First-principles data

Formula  System  Theory  Remark  Length of the shortest nickel–silicon bond [Å]  Longest Ni–Si bond length [Å]  Ni–In(ads) bond length [Å]
clean (010) face of orthorhombic NiSi (Pnma, shortest axis b)  surface Ni atom (bonded to 5 Si, and to In of the adsorbate; 0.1 Å below the adsorbate-free surface's top heavy atom) beside intact adsorbed InMe3, surface coverage 0.89 nm⁻²  r2SCAN+rVV10  the thin slab distorts; the surface is metastable, as it has a lower form; partly dissociated, with a bond stretched by over 18%; at best metastable, as a reacted form is lower  2.27  2.61  2.67